Computed values

Crystal  Symmetry  System  Method  Remark  Surface energy [J/m²]  lab value
HgTe  F-43m  (110) surface, 9.3 Å film  DFT (PBEsol)  -  0.2  -
Ta3GeSi5 (001) surface  C2  film 6.6 angstroms in thickness  DFT (PBE)  -  2.3  -
hexagonal vanadium disilicide (0001) surface  -  film 8.4 angstroms in thickness  DFT (PBEsol)  -  2.4  -
B4N3P (010) surface  Cm  film 5.4 angstroms in thickness  DFT (PBEsol)  -  -0.5  -
delafossite copper gallium oxide (11-20) surface  R-3m  film 8.9 angstroms in thickness  DFT-LDA  doubtful: it includes the strain energy of another functional's geometry  1.3  -
CdHg2ZnS4 (010) surface  Cm  film 8.2 angstroms in thickness  MACE-MPA-0 (machine-learned potential)  -  0.2  -
beta-gallia (100) surface  -  film 11.9 angstroms in thickness  DFT-LDA  doubtful: it includes the strain energy of another functional's geometry  0.9  -
LaB5C  P4mm  (110) surface, 11.8 Å film  r2SCAN+SOC  doubtful: it includes the strain energy of another functional's geometry  2.0  -
HfTi5N6 (100) surface  C2/m  film 9.0 angstroms in thickness  DFT (PBEsol)  -  2.9  -
Ta  Im-3m  (110) surface, 4.7 Å film  DFT (PBE)  -  2.4  Ta (Im-3m): mean surface energy = 2.5 J/m² (solid-vapor, at the melting point)
Pt2Si3 (0001) surface  P6_3/mmc  film 6.1 angstroms in thickness  DFT (PBE)  -  1.1  -
indium(III) antimonide (InSb)  -  (110) slab, film 7.0 angstroms in thickness  revTPSS  doubtful: it includes the strain energy of another functional's geometry  0.4  -
wurtzite magnesium telluride (10-10) surface  P6_3mc  film 4.0 angstroms in thickness  DFT-LDA  doubtful: it includes the strain energy of another functional's geometry  0.3  -
Cu2As (100) surface  P4/nmm  film 3.7 angstroms in thickness  PET-OMat-S (machine-learned potential)  -  0.7  -
RbAsF6  R-3  (11-20) surface, 7.6 Å film  DFT (PBEsol)  -  0.1  -
MoCoNiCu (100) surface  I-4m2  film 5.4 angstroms in thickness  AM05  doubtful: it includes the strain energy of another functional's geometry  3.1  -
α-quartz GeO2  P3221  (0001) surface, 9.6 Å film  DFT (PBE)  -  0.5  -
tin(II) sulfide (SnS)  Pnma  (010) slab, film 8.0 angstroms in thickness  WC  doubtful: it includes the strain energy of another functional's geometry  0.4  -
Fe5Ni2 (100) surface  C2/m  film 8.2 angstroms in thickness  DFT (PBEsol)  -  2.7  -
4H-elemental silver (0001) surface  -  film 16.3 angstroms in thickness  rSCAN  doubtful: it includes the strain energy of another functional's geometry  0.9  Ag (Fm-3m): mean surface energy = 1.14 J/m²
RhIrO4 (010) surface  Cmmm  film 9.7 angstroms in thickness  DFT (PBE)  -  1.1  -
Ga4AlAs4Sb  Cm  (010) surface, 4.1 Å film  PET-OMAD-S (machine-learned potential)  -  0.5  -
bcc iron (111) surface  Im-3m  film 9.8 angstroms in thickness  CHGNet 0.3.0 (machine-learned potential)  -  1.7  Fe (Im-3m): mean surface energy = 1.95 J/m²
hafnium titanate (HfTiO4)  I4_1md  (110) slab, film 4.7 angstroms in thickness  DFT (PBE)  doubtful: it includes the strain energy of another functional's geometry  0.8  -
InScO3 (11-20) surface  P3m1  film 11.8 angstroms in thickness  r2SCAN meta-GGA  -  1.4  -
rock-salt barium selenide (001) surface  -  film 9.9 angstroms in thickness  PET-OMat-S (machine-learned potential)  -  0.3  -
NaTmO2  I41/amd  (001) surface, 7.7 Å film  DFT (PBE)  -  0.7  -
Al2PAs  R3m  (11-20) surface, 6.0 Å film  DFT (PBE)  -  0.8  -
cubic titanium monocarbide (001) surface  -  film 6.4 angstroms in thickness  r2SCAN+rVV10  doubtful: it includes the strain energy of another functional's geometry  2.1  TiC (Fm-3m): mean surface energy = 1.19 J/m² (polycrystal)
aluminum nitride (AlN)  -  (10-10) slab, film 13.6 angstroms in thickness  DFT (PBE)  -  2.1  -
Al2O3  R3m  (11-20) surface, 10.6 Å film  PET-OMAD-S (machine-learned potential)  -  1.6  Al2O3 (phase not stated): mean surface energy = 0.905 J/m² (polycrystal)
gallium(III) nitride (GaN)  -  (10-10) slab, film 11.0 angstroms in thickness  SevenNet-l3i5 (machine-learned potential)  -  1.5  -